{"formula": "amorphous Hf50La50 oxynitride with 50% N", "xc": "r2SCAN with HSE06's shift", "remark": "a learned potential made the glass", "computed Tauc gap [eV]": 3.17, "n (λ = 633 nm)": 2.416}
{"formula": "melt-quenched amorphous Ta18.7Si11.5O69.8", "xc": "r2SCAN with HSE06's shift", "remark": "a learned potential made the glass", "computed Tauc gap [eV]": 4.90, "n (λ = 633 nm)": 1.867}
{"formula": "melt-quenched amorphous Zr18.8Al17.4O63.8", "xc": "r2SCAN with HSE06's shift", "remark": "a learned potential made the glass", "computed Tauc gap [eV]": 5.26, "n (λ = 633 nm)": 1.986}
{"formula": "melt-quenched amorphous B20.9Al15.8Ge2.8O60.6", "xc": "r2SCAN with HSE06's shift", "remark": "a learned potential made the glass", "computed Tauc gap [eV]": 6.11, "n (λ = 633 nm)": 1.548}
{"formula": "melt-quenched amorphous Al31.2Si7.3O61.5", "xc": "r2SCAN with HSE06's shift", "remark": "a learned potential made the glass", "computed Tauc gap [eV]": 5.83, "n (λ = 633 nm)": 1.645}
{"formula": "melt-quenched amorphous germanium-tellurium-selenium (38 at.% Ge, 22 at.% Te and 40 at.% Se)", "xc": "r2SCAN with HSE06's shift", "remark": "a learned potential made the glass; this method failed a lab check: Tauc gap, between like materials", "computed Tauc gap [eV]": 0.871}
{"formula": "melt-quenched amorphous Hf27.8Si3.6Ta1.7O66.9", "xc": "r2SCAN with HSE06's shift", "remark": "a learned potential made the glass", "computed Tauc gap [eV]": 5.34, "n (λ = 633 nm)": 2.035}
{"formula": "melt-quenched amorphous germanium-arsenic-selenium-sulfur (13 at.% Ge, 26 at.% As, 35 at.% Se and 26 at.% S)", "xc": "r2SCAN with HSE06's shift", "remark": "a learned potential made the glass; this method failed a lab check: Tauc gap, between like materials", "computed Tauc gap [eV]": 1.94}
{"formula": "melt-quenched amorphous germanium-tellurium-selenium (13 at.% Ge, 60 at.% Te and 27 at.% Se)", "xc": "r2SCAN with HSE06's shift", "remark": "a learned potential made the glass; this method failed a lab check: Tauc gap, between like materials", "computed Tauc gap [eV]": 0.831}
{"formula": "melt-quenched amorphous Al29Ti9.2O61.8", "xc": "r2SCAN with HSE06's shift", "remark": "a learned potential made the glass", "computed Tauc gap [eV]": 4.36, "n (λ = 633 nm)": 1.876}
{"formula": "melt-quenched amorphous Si14.1B11.2Al5.4Ti5.4O63.9", "xc": "r2SCAN with HSE06's shift", "remark": "a learned potential made the glass", "computed Tauc gap [eV]": 4.56, "n (λ = 633 nm)": 1.608}
{"formula": "melt-quenched amorphous tin-germanium-tellurium-sulfur (14 at.% Sn, 47 at.% Ge, 15 at.% Te and 24 at.% S)", "xc": "r2SCAN with HSE06's shift", "remark": "a learned potential made the glass; this method failed a lab check: Tauc gap, between like materials", "computed Tauc gap [eV]": 0.586}
{"formula": "melt-quenched amorphous Hf18.1La8.7Si8O65.2", "xc": "r2SCAN with HSE06's shift", "remark": "a learned potential made the glass", "computed Tauc gap [eV]": 5.81, "n (λ = 633 nm)": 1.951}
{"formula": "melt-quenched amorphous germanium-antimony-selenium-sulfur (20 at.% Ge, 15 at.% Sb, 60 at.% Se and 5 at.% S)", "xc": "r2SCAN with HSE06's shift", "remark": "a learned potential made the glass; this method failed a lab check: Tauc gap, between like materials", "computed Tauc gap [eV]": 1.61}
{"formula": "amorphous Si58Al28Zr14 oxynitride with 7% N", "xc": "r2SCAN with HSE06's shift", "remark": "a learned potential made the glass", "computed Tauc gap [eV]": 5.41, "n (λ = 633 nm)": 1.665}
{"formula": "melt-quenched amorphous Al14.8Ta13.1Hf5.7O66.4", "xc": "r2SCAN with HSE06's shift", "remark": "a learned potential made the glass", "computed Tauc gap [eV]": 4.86, "n (λ = 633 nm)": 1.946}
{"formula": "amorphous Si73Mg27 oxynitride with 73% N", "xc": "r2SCAN with HSE06's shift", "remark": "a learned potential made the glass", "computed Tauc gap [eV]": 4.79, "n (λ = 633 nm)": 1.914}
{"formula": "melt-quenched amorphous Al18.4Si7.5Lu7.1Hf4.5O62.4", "xc": "r2SCAN with HSE06's shift", "remark": "a learned potential made the glass", "computed Tauc gap [eV]": 5.97, "n (λ = 633 nm)": 1.765}
{"formula": "melt-quenched amorphous Zr23.6Hf13.3O41.6N21.5", "xc": "r2SCAN with HSE06's shift", "remark": "a learned potential made the glass", "computed Tauc gap [eV]": 3.41, "n (λ = 633 nm)": 2.438}
{"formula": "melt-quenched amorphous Si19.3Mg8.7Al8B1.9O62.1", "xc": "r2SCAN with HSE06's shift", "remark": "a learned potential made the glass", "computed Tauc gap [eV]": 6.28, "n (λ = 633 nm)": 1.552}
{"formula": "melt-quenched amorphous B18.7Mg12.8Al11.1O57.4", "xc": "r2SCAN with HSE06's shift", "remark": "a learned potential made the glass", "computed Tauc gap [eV]": 6.22, "n (λ = 633 nm)": 1.574}
{"formula": "amorphous Hf67Y33 oxynitride with 22% N", "xc": "r2SCAN with HSE06's shift", "remark": "a learned potential made the glass", "computed Tauc gap [eV]": 3.66, "n (λ = 633 nm)": 2.207}
{"formula": "melt-quenched amorphous germanium-arsenic-selenium-sulfur (45 at.% Ge, 8 at.% As, 28 at.% Se and 19 at.% S)", "xc": "r2SCAN with HSE06's shift", "remark": "a learned potential made the glass; this method failed a lab check: Tauc gap, between like materials", "computed Tauc gap [eV]": 1.02}
{"formula": "melt-quenched amorphous Ta15.4Zr9.2Hf6.2O69.2", "xc": "r2SCAN with HSE06's shift", "remark": "a learned potential made the glass", "computed Tauc gap [eV]": 4.76, "n (λ = 633 nm)": 2.150}
{"formula": "amorphous Ta74Si14La12 oxide", "xc": "r2SCAN with HSE06's shift", "remark": "a learned potential made the glass", "computed Tauc gap [eV]": 4.77, "n (λ = 633 nm)": 2.016}
{"formula": "melt-quenched amorphous Zr15.7Hf10Ti7.7O66.7", "xc": "r2SCAN with HSE06's shift", "remark": "a learned potential made the glass", "computed Tauc gap [eV]": 4.54, "n (λ = 633 nm)": 2.195}
{"formula": "melt-quenched amorphous Zr26.2W5.4O68.5", "xc": "r2SCAN with HSE06's shift", "remark": "a learned potential made the glass", "computed Tauc gap [eV]": 4.36, "n (λ = 633 nm)": 2.158}
{"formula": "melt-quenched amorphous germanium-tellurium-selenium (32 at.% Ge, 60 at.% Te and 8 at.% Se)", "xc": "r2SCAN with HSE06's shift", "remark": "a learned potential made the glass; this method failed a lab check: Tauc gap, between like materials", "computed Tauc gap [eV]": 0.607}
{"formula": "amorphous Ti60La40 oxide", "xc": "r2SCAN with HSE06's shift", "remark": "a learned potential made the glass", "computed Tauc gap [eV]": 4.44, "n (λ = 633 nm)": 2.198}
{"formula": "melt-quenched amorphous Al23.5Zr13.8O62.8", "xc": "r2SCAN with HSE06's shift", "remark": "a learned potential made the glass", "computed Tauc gap [eV]": 5.49, "n (λ = 633 nm)": 1.904}
{"formula": "amorphous Zr40Hf30Si30 oxide", "xc": "r2SCAN with HSE06's shift", "remark": "a learned potential made the glass", "computed Tauc gap [eV]": 5.47, "n (λ = 633 nm)": 1.946}
{"formula": "melt-quenched amorphous arsenic-antimony-tellurium-sulfur (18 at.% As, 31 at.% Sb, 10 at.% Te and 41 at.% S)", "xc": "r2SCAN with HSE06's shift", "remark": "a learned potential made the glass; this method failed a lab check: Tauc gap, between like materials", "computed Tauc gap [eV]": 1.20}